First-principles data

We ran PBEsol on r2SCAN geometries on the mean line of the regular Ti atoms inside the electrode in a stack of monoclinic HfO2(001) sandwiched between TiN(111) electrodes (remark: one small model of the interface) and found that its standard deviation over atoms of the initial-state Ti 2p shift is 0.05 eV.